Calculations on a Zn atom (bonded to 4 O at 1.91 to 2.08 Å) in amorphous InGaZnO4 of low density (4.75 g/cm³) (defect-free, quenched sample 6) with r2SCAN with semicore states (remark: such values missed their lab check; a learned potential made the glass) yield a C_Q(⁶⁷Zn) of -19.8 MHz.

Calculations on a Zn atom (neighbours O at 1.86, 1.87 and 1.92 Å; nearest metal Zn at 2.96 Å; 2.77 Å from the defect) at interstitial H (charge +1; as a hydroxyl; nearest metals Zn at 2.4 Å, Ga at 2.5 Å, Zn at 2.6 Å, Zn at 2.8 Å and Zn at 2.9 Å) in In-Ga-Zn oxide (amorphous, 1:3:6 metal atomic ratio) with HSE06 on r2SCAN geometries (remark: such values missed their lab check; a learned potential made the glass) yield a C_Q(⁶⁷Zn) of 53.9 MHz and an asymmetry parameter of the nuclear quadrupole interaction of 0.31.

Calculations on a Zn atom (bonded to 4 O; to 5 O without the defect; 3.85 Å from the defect) at an O vacancy (charge 0; the missing O was bonded to 2 Ga and 1 Zn; nearest metals Ga at 1.6 Å, Ga at 1.6 Å, Zn at 2.9 Å, Zn at 3.4 Å and Zn at 3.4 Å) in a-GaZnO (Ga:Zn = 1:2) with LAK on r2SCAN geometries (remark: such values missed their lab check; a learned potential made the glass; includes a lasting rearrangement of the glass) yield a C_Q(⁶⁷Zn) of -24.7 MHz.

With LAK on r2SCAN geometries, we obtain for a Zn atom (bonded to 4 O; 3.19 Å from the defect) at interstitial H (charge -1; as H on metal; nearest metals Zn at 1.7 Å, In at 1.9 Å, Zn at 2.3 Å, Zn at 2.9 Å and Ga at 3.1 Å) in In-Ga-Zn oxide (amorphous, 1:1:2 metal atomic ratio) (remark: such values missed their lab check; a learned potential made the glass; usually not the lowest form at this charge; includes a lasting rearrangement of the glass) a C_Q(⁶⁷Zn) of 26.1 MHz.

Calculations on a Zn atom (with a share of the trapped electrons; neighbours O at 1.92, 1.98 and 2.07 Å; nearest metal In at 2.62 Å; 4.04 Å from the defect) at interstitial H (charge -1; as a hydroxyl; nearest metals Zn at 2.4 Å, Zn at 2.4 Å, Zn at 2.6 Å, In at 2.9 Å and In at 3.0 Å) in In-Ga-Zn oxide (amorphous, 2:1:2 metal atomic ratio) with HSE06 on r2SCAN geometries (remark: such values missed their lab check; a learned potential made the glass; it may ionize in a larger cell; metals trap two of the electrons, and in HSE06 such forms are almost never as stable as charge +1; includes a lasting rearrangement of the glass) yield a C_Q(⁶⁷Zn) of 16.9 MHz and an asymmetry parameter of the nuclear quadrupole interaction of 0.41.

With HSE06 on r2SCAN geometries, we obtain for a Zn atom (bonded to 4 O; 3.55 Å from the defect) at an O vacancy holding one H (charge +1; as H on metal; the missing O was bonded to 1 In and 3 Zn; nearest metals Zn at 1.9 Å, Zn at 2.0 Å, In at 2.3 Å, Zn at 2.4 Å and Zn at 3.1 Å) in a-InZnO (In:Zn = 1:3) (remark: such values missed their lab check; a learned potential made the glass; the sign means little, as η is near 1) a C_Q(⁶⁷Zn) of -22.5 MHz.

With LAK on r2SCAN geometries, we obtain for a Zn atom (bonded to 5 O; 3.42 Å from the defect) at an O vacancy holding one H (charge -1; as H on metal; the missing O was bonded to 1 In, 1 Ga and 2 Zn; nearest metals In at 1.9 Å, Ga at 1.9 Å, Zn at 2.4 Å, Zn at 2.4 Å and Zn at 3.4 Å) in amorphous In-Ga-Zn oxide (In:Ga:Zn = 2:1:3) (remark: such values missed their lab check; a learned potential made the glass; it may ionize in a larger cell; metals trap two of the electrons, and in HSE06 such forms are almost never as stable as charge +1) a C_Q(⁶⁷Zn) of -23.0 MHz.

With LAK on r2SCAN geometries, we obtain for a Zn atom (bonded to 4 O at 1.97 to 2.09 Å) in In-Ga-Zn oxide (amorphous, 1:1:4 metal atomic ratio) (quenched sample no. 1, free of defects) (remark: such values missed their lab check; a learned potential made the glass; the sign means little, as η is near 1) a C_Q(⁶⁷Zn) of -10.8 MHz.

Calculations on a Zn atom (bonded to 4 O; 2.89 Å from the defect) at an O vacancy holding one H (charge -1; as H on metal; the missing O was bonded to 1 In and 3 Zn; nearest metals Zn at 1.8 Å, Zn at 2.1 Å, In at 2.2 Å, Zn at 2.4 Å and Zn at 3.3 Å) in a-InZnO (In:Zn = 1:1) with DFT (r2SCAN) (remark: such values missed their lab check; a learned potential made the glass; it may ionize in a larger cell; metals trap two of the electrons, and in HSE06 such forms are almost never as stable as charge +1) yield a C_Q(⁶⁷Zn) of 26.3 MHz and an asymmetry parameter of the nuclear quadrupole interaction of 0.19.

With r2SCAN with semicore states, we obtain for a Zn atom (bonded to 5 O at 1.99 to 2.14 Å) in amorphous In-Ga-Zn oxide (In:Ga:Zn = 5:1:3) (defect-free, quenched sample 3) (remark: such values missed their lab check; a learned potential made the glass) a C_Q(⁶⁷Zn) of 18.1 MHz.